[r²SCAN] K3Cu8Te2S4 (space group C2/m): elastic constant (C46) = 1.5 GPa
[r²SCAN] NaNdP4O12 (space group P21/c): mean electron effective mass = 0.68 electron masses